First-principles data

When orthorhombic O5Ra2Sc2 (space group Pbam, no. 55) is calculated with DFT (r2SCAN), the total magnetic moment per atom is 0.00 μB per atom.
We ran isotropic Eliashberg theory in r2SCAN on orthorhombic Cd2Cu (space group Fddd, no. 70) and found that its isotropic Eliashberg Tc (r2SCAN, SOC-corrected where applicable) is 0.0 K.
We ran r2SCAN+rVV10 on the (0 0 1) face of monoclinic AgGaS3Zn (space group Cm, no. 8) and found that its specific surface energy is 0.65 J m⁻².
When rhombohedral BaHf2O6Pb (space group R3, no. 146) (temperature: 900, bands: hse06, doping: 19) is calculated with Boltzmann transport at a constant relaxation time (r2SCAN's bands fitted to HSE06's, with spin-orbit coupling), the CRTA Seebeck coefficient α at nh = 10¹⁹ cm⁻³ and T = 900 K is 594 μV K⁻¹, the hole conductivity effective mass at 900 K and a carrier concentration of 10¹⁹ cm⁻³ is 1.54 mₑ, the Nv*K* (p-type, 10¹⁹ cm⁻³, 900 K) is 3.2, the p-type PF_max (900 K, τ = 10 fs) is 67.1 μW/(cm K²), the doping-optimized p-type power factor along the most favorable axis at 900 K for a 10 fs scattering time is 69.7 μW/(cm K²) and the ratio of the maximum p-type power factor along the best axis to the worst-axis power factor at the same carrier concentration and 900 K is 1.1.
We ran DFT (r2SCAN) on the (3 3 2) face of tetragonal AlBeTa4 (space group P4/mcc, no. 124) and found that its specific surface energy is 2.93 J m⁻².
We ran DFT (r2SCAN) on tetragonal AgGaHg2Te4 (space group I-42m, no. 121) and found that its rigidity modulus is 16 GPa and its elastic modulus is 42 GPa.
We ran DFT (r2SCAN) on Tl2MgSiTe4 (space group I-42m) and found that its computed band-gap energy is 1.01 eV.
We ran DFT (r2SCAN) on the (0 0 1) face of orthorhombic Ca3O7Zr2 (space group Cmcm, no. 63) (remark: may be polar) and found that its specific surface energy is 2.92 J m⁻².